Computed values

With r2SCAN meta-GGA, we obtain for a (100)-oriented HfPd2Cu surface (space group I4/mmm) (5.9 Å film) an average nearest-neighbor distance ⟨d_NN⟩ of 2.726 Å, a film thickness t from the outermost nuclear positions of 3.897 Å and a smallest interatomic separation of 2.697 Å.
With r2SCAN meta-GGA, we obtain for the (110) surface of NbMo (space group Pm-3m) (6.8 Å film) an average nearest-neighbor distance ⟨d_NN⟩ of 2.749 Å, a film thickness t from the outermost nuclear positions of 4.472 Å and a smallest interatomic separation of 2.742 Å.